PBEsol+DMFT run on NbTa3BaO6 (space group Pmmm, #47) finished: highest long-lived on-site d-electron moment in the paramagnetic (PM) phase = 0.023 Bohr magnetons, highest instantaneous on-site magnetic moment of the d electrons = 1.530 Bohr magnetons, mass enhancement m*/m = 1.012
PBEsol+DMFT run on Ni2In3 (space group P-3m1) finished: highest long-lived on-site d-electron moment in the paramagnetic (PM) phase = 0.038 Bohr magnetons, highest instantaneous on-site magnetic moment of the d electrons = 0.953 Bohr magnetons
PBEsol+DMFT run on CuBaSi2O6 (space group I4/mmm, #139), neutral Cu_{Si}, cell size N_atoms = 40 finished: highest long-lived on-site d-electron moment in the paramagnetic (PM) phase = 0.929 Bohr magnetons, highest instantaneous on-site magnetic moment of the d electrons = 1.014 Bohr magnetons
PBEsol+DMFT run on FeLaSi2(0 0 1) slab (space group Cmcm, #63), 6.0 Å thick finished: highest long-lived on-site d-electron moment in the paramagnetic (PM) phase = 1.563 Bohr magnetons, highest instantaneous on-site magnetic moment of the d electrons = 2.154 Bohr magnetons, mass enhancement m*/m = 3.114
PBEsol+DMFT run on FePt6Cu (space group P4/mmm), Ga substituting for Cu, 1 in 4 finished: highest long-lived on-site d-electron moment in the paramagnetic (PM) phase = 2.855 Bohr magnetons, highest instantaneous on-site magnetic moment of the d electrons = 3.010 Bohr magnetons
PBEsol+DMFT run on Ti5MnRh6 (space group P2/m), neutral Rh vacancy (12-fold site), 24-atom cell finished: highest long-lived on-site d-electron moment in the paramagnetic (PM) phase = 3.773 Bohr magnetons, highest instantaneous on-site magnetic moment of the d electrons = 3.893 Bohr magnetons
PBEsol+DMFT run on AlCoAg2S4 (space group C2, #5) finished: highest long-lived on-site d-electron moment in the paramagnetic (PM) phase = 1.965 Bohr magnetons, highest instantaneous on-site magnetic moment of the d electrons = 2.209 Bohr magnetons
PBEsol+DMFT run on NiCuP (space group F-43m, #216) finished: highest long-lived on-site d-electron moment in the paramagnetic (PM) phase = 0.084 Bohr magnetons, highest instantaneous on-site magnetic moment of the d electrons = 0.996 Bohr magnetons
PBEsol+DMFT run on AlCoMn2Sc2 (space group C2/m, #12) finished: highest long-lived on-site d-electron moment in the paramagnetic (PM) phase = 1.097 Bohr magnetons, highest instantaneous on-site magnetic moment of the d electrons = 2.292 Bohr magnetons, mass enhancement m*/m = 2.019
PBEsol+DMFT run on Mg2Sc2RhAg3 (space group I4/mmm) finished: highest long-lived on-site d-electron moment in the paramagnetic (PM) phase = 0.044 Bohr magnetons, highest instantaneous on-site magnetic moment of the d electrons = 1.107 Bohr magnetons, mass enhancement m*/m = 1.013
PBEsol+DMFT run on FeCoGa (space group I4mm) finished: highest long-lived on-site d-electron moment in the paramagnetic (PM) phase = 1.726 Bohr magnetons, highest instantaneous on-site magnetic moment of the d electrons = 2.277 Bohr magnetons
PBEsol+DMFT run on TaNiSr2O6 (space group I4/m, #87), neutral v_{Ni}, cell size N_atoms = 40 finished: highest long-lived on-site d-electron moment in the paramagnetic (PM) phase = 0.527 Bohr magnetons, highest instantaneous on-site magnetic moment of the d electrons = 1.271 Bohr magnetons
PBEsol+DMFT run on Sn2FeZr6 (space group P-62m, #189) finished: highest long-lived on-site d-electron moment in the paramagnetic (PM) phase = 0.278 Bohr magnetons, highest instantaneous on-site magnetic moment of the d electrons = 1.788 Bohr magnetons, mass enhancement m*/m = 1.064
PBEsol+DMFT run on olivine MnPO4, Ti_{Mn}, Ti doping level: 25% (remark: not the ground state) finished: highest long-lived on-site d-electron moment in the paramagnetic (PM) phase = 4.802 Bohr magnetons, highest instantaneous on-site magnetic moment of the d electrons = 4.822 Bohr magnetons
PBEsol+DMFT run on CoTeI (space group Pmmn, #59), neutral I_{Te}, cell size N_atoms = 24 finished: highest long-lived on-site d-electron moment in the paramagnetic (PM) phase = 0.326 Bohr magnetons, highest instantaneous on-site magnetic moment of the d electrons = 1.386 Bohr magnetons
PBEsol+DMFT run on Al2Pd2Ti3 (space group R-3m, #166), neutral C_{i}, cell size N_atoms = 28 finished: highest long-lived on-site d-electron moment in the paramagnetic (PM) phase = 0.775 Bohr magnetons, highest instantaneous on-site magnetic moment of the d electrons = 1.773 Bohr magnetons
PBEsol+DMFT run on Cu2NiPt3Co2 (space group P-1, #2) finished: highest long-lived on-site d-electron moment in the paramagnetic (PM) phase = 1.494 Bohr magnetons, highest instantaneous on-site magnetic moment of the d electrons = 1.842 Bohr magnetons, mass enhancement m*/m = 3.378
PBEsol+DMFT run on TiMnCo4 (space group F-43m) finished: highest long-lived on-site d-electron moment in the paramagnetic (PM) phase = 3.656 Bohr magnetons, highest instantaneous on-site magnetic moment of the d electrons = 3.792 Bohr magnetons
PBEsol+DMFT run on C54 TiSi2 (space group Fddd, #70) finished: highest long-lived on-site d-electron moment in the paramagnetic (PM) phase = 0.047 Bohr magnetons, highest instantaneous on-site magnetic moment of the d electrons = 1.637 Bohr magnetons
PBEsol+DMFT run on CrCsTe2 (space group R3m, #160) finished: highest long-lived on-site d-electron moment in the paramagnetic (PM) phase = 3.540 Bohr magnetons, highest instantaneous on-site magnetic moment of the d electrons = 3.724 Bohr magnetons
PBEsol+DMFT run on full-Heusler Co2MnSi, Ge_{Co}, substituted fraction x = 1/16 finished: highest long-lived on-site d-electron moment in the paramagnetic (PM) phase = 3.305 Bohr magnetons, highest instantaneous on-site magnetic moment of the d electrons = 3.504 Bohr magnetons
PBEsol+DMFT run on Mn2CoGa (space group F-43m) finished: highest long-lived on-site d-electron moment in the paramagnetic (PM) phase = 3.245 Bohr magnetons, highest instantaneous on-site magnetic moment of the d electrons = 3.477 Bohr magnetons
PBEsol+DMFT run on Mn4CrW (space group F-43m, #216), neutral Cr_{W}, cell size N_atoms = 24 finished: highest long-lived on-site d-electron moment in the paramagnetic (PM) phase = 0.858 Bohr magnetons, highest instantaneous on-site magnetic moment of the d electrons = 2.309 Bohr magnetons
PBEsol+DMFT run on Cu2Ti4O (space group Fd-3m, #227), Li_{Cu}, substituted fraction x = 1/8 finished: highest long-lived on-site d-electron moment in the paramagnetic (PM) phase = 0.455 Bohr magnetons, highest instantaneous on-site magnetic moment of the d electrons = 1.700 Bohr magnetons
PBEsol+DMFT run on Al3NiMg2 (space group P6_3/mmc, #194) finished: highest long-lived on-site d-electron moment in the paramagnetic (PM) phase = 0.020 Bohr magnetons, highest instantaneous on-site magnetic moment of the d electrons = 0.941 Bohr magnetons
PBEsol+DMFT run on Au5Ti3 (space group P4/mmm, #123) finished: highest long-lived on-site d-electron moment in the paramagnetic (PM) phase = 0.422 Bohr magnetons, highest instantaneous on-site magnetic moment of the d electrons = 1.699 Bohr magnetons, mass enhancement m*/m = 1.407
PBEsol+DMFT run on SnCoCuS4 (space group Imma, #74), Al_{Co}, substituted fraction x = 1/4 finished: highest long-lived on-site d-electron moment in the paramagnetic (PM) phase = 0.098 Bohr magnetons, highest instantaneous on-site magnetic moment of the d electrons = 1.295 Bohr magnetons
PBEsol+DMFT run on Cd2SnO4 (space group Pbam), Cr substituting for Sn, 1 in 4 finished: highest long-lived on-site d-electron moment in the paramagnetic (PM) phase = 2.035 Bohr magnetons, highest instantaneous on-site magnetic moment of the d electrons = 2.354 Bohr magnetons
PBEsol+DMFT run on Ni2B2ClF9 (space group P1, #1), intermediate defect pair (remark: not the ground state) finished: highest long-lived on-site d-electron moment in the paramagnetic (PM) phase = 1.939 Bohr magnetons, highest instantaneous on-site magnetic moment of the d electrons = 1.954 Bohr magnetons
PBEsol+DMFT run on galena (PbS) (space group Fm-3m), Mn substituting for Pb, 1 in 16 finished: highest long-lived on-site d-electron moment in the paramagnetic (PM) phase = 4.821 Bohr magnetons, highest instantaneous on-site magnetic moment of the d electrons = 4.840 Bohr magnetons
PBEsol+DMFT run on InRh2Mg (space group Fm-3m, #225), Ag_{Mg}, Ag doping level: 25% finished: highest long-lived on-site d-electron moment in the paramagnetic (PM) phase = 0.072 Bohr magnetons, highest instantaneous on-site magnetic moment of the d electrons = 1.109 Bohr magnetons
PBEsol+DMFT run on W3Ta2, (001) thin film, thickness ≈ 8 Å, indexed as {100} in the underlying cubic cell, Mo substituted for the outermost W finished: highest long-lived on-site d-electron moment in the paramagnetic (PM) phase = 0.395 Bohr magnetons, highest instantaneous on-site magnetic moment of the d electrons = 1.878 Bohr magnetons, mass enhancement m*/m = 1.214